First-principles data

## hcp yttrium, Sc on a lattice site, 1 in 36
TM results
density of electronic states g(E) within roughly 0.4 eV on either side of the Fermi level: 1.699 states/eV per atom

## Zr3NbC4 [Cmmm], neutral C vacancy (next to 1 Nb and 5 Zr), 32-atom cell
r²SCAN results
density of electronic states g(E) within roughly 0.4 eV on either side of the Fermi level: 0.230 states/eV per atom